r2SCAN on HSE06 geometries gives an Ir substitutional on In (IrIn) in cubic In2O3 (charge +3, spin 3/2, on the In site with 6 O at a mean 2.18 Å, about S6 symmetry, nucleus: In with 6 O at 2.11 to 2.27 Å, 3.88 Å from the atom with the most spin, mean of 6 alike) (remark: the isotropic part lacks core polarization) an indium-115 isotropic HFC constant of -6.28 MHz and a ¹¹⁵In anisotropic HF coupling A_aniso (A∥ = A_iso + 2A_aniso) of 0.58 MHz.